At the DD-r2SCAN + one-dimensional multiphonon theory with HSE06 coupling level, H$_{\mathrm{i}}$ in o-HfO$_2$ [Pca2$_1$, orthorhombic] (M$_{tot}$ = 1 μ_B at q = 0, M$_{tot}$ = 0 μ_B at q = -1, metastable state at q = 0) (remark: one charge is never the lowest (negative U); from an extrapolated curve; other routes probably dominate; near or past the s-wave limit, so it only shows fast capture; such values missed their lab check badly, and real capture can be far faster) shows a direct multiphonon capture cross-section at 300 K (hole capture at charge -1) of 2.3e-16 cm².